DFT results

Formula & Method & Remark & Harmonic free energy of adsorption at 10 Pa (200 °C) [eV] & Harmonic free energy of adsorption at 10 Pa (300 °C) [eV] & Harmonic free energy of adsorption at 10 Pa (400 °C) [eV] \\
\hline
SiF4 adsorbed on Si-terminated IrSi(011) (axes b < a < c) & r²SCAN+rVV10//rev-vdW-DF2 & the same calculation in rev-vdW-DF2 missed its lab check on binding energies & 0.74 & 0.95 & 1.16 \\
I_ad on Ru(0001) & r²SCAN+rVV10//rev-vdW-DF2 & the same calculation in rev-vdW-DF2 missed its lab check on binding energies & -2.89 & -2.68 & -2.47 \\
adsorbed Al(CH3)3 on Al-terminated RuAl(100) & optB88-vdW//rev-vdW-DF2 & the same calculation in rev-vdW-DF2 missed its lab check on binding energies & -0.01 & 0.29 & 0.58 \\
NiI2/NiAl(110) with mixed Al/Ni termination & optB88-vdW//rev-vdW-DF2 & the same calculation in rev-vdW-DF2 missed its lab check on binding energies & -2.16 & -1.88 & -1.61 \\